Computed values

Crystal & Symmetry & System & Functional & Real part of the complex refractive index at 589 nm with excitonic effects & experimental value \\
\hline
CdB2SiO6 & R-3 & - & G0W0+BSE & 1.805 & - \\
θ-Al2O3 & C2/m & at 4.5 GPa & HSE06+BSE & 1.788 & Al2O3 (phase not stated) at ambient pressure: refractive index = 1.768 (single crystal, at 589.3 nm, 300 K) \\
lanthanum oxide La$_{2}$O$_{3}$ & R-3c & - & HSE06+BSE & 2.144 & La2O3 (P-3m1): refractive index = 2.03 (at 589 nm) \\
AlB2N3 & P-4m2 & +1.5% biaxial strain in the (001) plane & HSE06+BSE & 2.197 & - \\
CsCl-type CsI & - & under an applied pressure of 0.5 GPa & HSE06+BSE & 2.030 & CsI (Pm-3m) at ambient pressure: refractive index = 1.79 (single crystal, at 565 nm, Tl-activated) \\
magnesium beryllium sulfide Mg$_{2}$BeS$_{3}$ & Cc & shear strain of +1.5% between the [010] and [001] directions & HSE06+BSE & 2.361 & - \\
O4 Sb1 Sc1 & Cmmm & - & HSE06+BSE & 2.086 & - \\
Ca1 Ge1 O5 Zr1 & C2/c & (001) biaxial strain, ε = +0.8% & HSE06+BSE & 2.007 & - \\
ordered CaS$_{0.5}$Se$_{0.5}$ & R-3m & +1.5% [0001] uniaxial strain & HSE06+BSE & 2.490 & - \\
wurtzite SiC & - & - & HSE06+BSE & 2.731 & refractive index = 2.6686 (2H, at 500 nm) \\
ordered Ge$_{0.75}$Si$_{0.25}$O$_{2}$ & C2/m & - & HSE06+BSE & 1.959 & - \\
BaSrCaB2O6 & Cm & - & HSE06+BSE & 1.883 & - \\
barium aluminum oxide BaAl$_{2}$O$_{4}$ & Ama2 & (001) biaxial strain, ε = -1% & HSE06+BSE & 1.795 & unstrained BaAl2O4 (P63): refractive index = 1.683 (at 589 nm) \\
Al1 Cd1 N3 Si1 & P2$_{1}$ & +3% (100) biaxial strain, out-of-plane dimension fixed & HSE06+BSE & 2.344 & - \\
magnesium cadmium oxide Mg$_{2}$CdO$_{3}$ & P4/nmm & with the lattice vectors of Mg$_{2}$ZnO$_{3}$ & HSE06+BSE & 1.952 & - \\
tin hafnium oxide SnHfO$_{3}$ & R3m & - & HSE06+BSE & 2.564 & - \\
strontium palladium hydride SrPdH$_{6}$ & R-3m & with the lattice vectors of SrNiH$_{6}$ & HSE06+BSE & 2.928 & - \\
SrCaIn4O8 & F-43m & - & HSE06+BSE & 2.030 & - \\
Be2 C1 N4 Si1 & I2$_{1}$2$_{1}$2$_{1}$ & - & HSE06+BSE & 2.159 & - \\
lutetium hafnium oxide Lu$_{2}$HfO$_{5}$ & Cmcm & - & HSE06+BSE & 1.969 & - \\
Li2AlGaS3Se & P1 & - & HSE06+BSE & 2.441 & - \\
Ge1 Mg1 N2 & I-42d & -3.6% (110) biaxial strain, out-of-plane dimension fixed & HSE06+BSE & 2.271 & - \\
NaCl-type GaN & - & - & HSE06+BSE & 2.827 & GaN (hexagonal, P63mc): refractive index = 2.4 \\
CaTi2O4-type MgAl$_{2}$O$_{4}$ & - & - & G0W0+BSE & 1.765 & MgAl2O4 (spinel, Fd-3m): refractive index = 1.723 (at 589 nm, approximate value) \\